| formula | space group | method | net magnetic moment [μB/atom] |
|---|---|---|---|
| FMnSbSr | P4/nmm | RPBE | 0.00 |
| AgAu2CoSn4 | P2/m | DFT-LDA | 0.00 |